First-principles data

- orthorhombic Ag2SO4 (111) surface (Fddd): DFT-r2SCAN surface energy 0.3 J/m²
- NaLiMgSiTe4 (Pc), (10-1) surface: r2SCAN+rVV10 surface energy 0.4 J/m²
- rhombohedral LaCuO3 (11-20) surface: DFT-r2SCAN surface energy 1.2 J/m²
- Nd7ThRu8O24 (Pm), (011) surface: DFT-r2SCAN surface energy 1.5 J/m²
- Fe6Sn2B (21-30) surface (P-62m): DFT-r2SCAN surface energy 1.2 J/m²
- Be4Ga4SbAs3Te4 (021) surface (P2221): r2SCAN+rVV10 surface energy 0.7 J/m²
- KNiH9C2O10 (10-1) surface (P-1): r2SCAN+U surface energy 0.2 J/m²
- MoBe12 (101) surface (I4/mmm), another termination: DFT-r2SCAN surface energy 2.5 J/m²
- HfMo2O8 (101) surface (P4/nnc): DFT-r2SCAN surface energy 0.2 J/m²
- LaY5W4Sb2O24 (110) surface (P2): DFT-PBEsol surface energy 0.8 J/m²
- Ba2IrTaO6 (Fm-3m), (211) surface: DFT-r2SCAN surface energy 1.6 J/m²
- BeMo2N4 (10-10) surface (P63/mmc): DFT-r2SCAN surface energy 0.7 J/m²
- GeS2 (011) surface (Fdd2): DFT-r2SCAN surface energy 0.2 J/m²
- ScPd6Sn (201) surface (P4/mmm): DFT-r2SCAN surface energy 1.4 J/m²
- FeSi-type RuGe (100) surface: DFT-r2SCAN surface energy 1.8 J/m²
- Ag3SbS4 (20-1) surface (C2): r2SCAN+rVV10 (remark: perhaps lowered by a distortion) surface energy 0.4 J/m²